compound  space group  theory  shear modulus [GPa]  Young's modulus [GPa]
orthorhombic NiTiSi  Pnma  r2SCAN  114.8  286